DFT results

| Compound | Space group | Case | Theory | Remark | N↑ − N↓ in the atom's Voronoi cell [electrons] |
|---|---|---|---|---|---|
| alpha-quartz SiO2 | P3221 | C on O's site next to P on Si's site, charge 0, spin 1/2, about C1 symmetry, nucleus: C with 1 P at 1.64 Å and 1 Si at 1.77 Å, part of the defect and with the most spin | r²SCAN on HSE06 geometries | - | 0.783 |
| monoclinic hafnium oxide | P21/c | C_O center, charge -1, spin 1/2, on the O site with 4 Hf at a mean 2.20 Å, about C1 symmetry, nucleus: Hf with 6 O at 2.04 to 2.27 Å and 1 C at 2.27 Å, 2.27 Å from the atom with the most spin | PBEsol on HSE06 geometries | this charge is never the stable one | 0.083 |